| formula | symmetry | functional | remark | net spin moment [μ_B/atom] |
|---|---|---|---|---|
| La4Cu5Sb8 | P4mm | r2SCAN+rVV10 | - | 0.00 |
| orthorhombic SrS<sub>3</sub> | Pmma, no. 51 | DFT (r2SCAN) | - | 0.00 |
| triclinic Cu<sub>13</sub>Ag<sub>7</sub> | P1, no. 1 | DFT (r2SCAN) | - | 0.00 |
| sapphire (Al<sub>2</sub>O<sub>3</sub>) | - | DFT (r2SCAN) | - | 0.00 |
| tetragonal La<sub>4</sub>PS<sub>3</sub> | I4/mmm, no. 139 | DFT (r2SCAN) | - | 0.00 |
| monoclinic K<sub>3</sub>AlO<sub>3</sub> | C2/m, no. 12 | DFT (r2SCAN) | - | 0.00 |
| tetragonal Sr<sub>2</sub>Cr<sub>3</sub>As<sub>2</sub>O<sub>2</sub> | I4/mmm, no. 139 | DFT (r2SCAN) | - | 0.00 |
| NiVTe2 | Pmna | DFT (r2SCAN) | - | 0.00 |
| orthorhombic Y<sub>5</sub>Al<sub>2</sub>Bi<sub>2</sub> | Cmce, no. 64 | DFT (PBEsol) | - | 0.00 |
| orthorhombic Sr<sub>4</sub>OS<sub>3</sub> | Pmn2<sub>1</sub>, no. 31 | DFT (r2SCAN) | - | 0.00 |
| orthorhombic Ti<sub>4</sub>ZnN<sub>2</sub> | Cmcm, no. 63 | DFT (r2SCAN) | - | 0.00 |
| rhombohedral Sc<sub>5</sub>GaTe<sub>4</sub> | R-3m, no. 166 | r2SCAN+rVV10 | the magnetic order is undecided | 0.05 |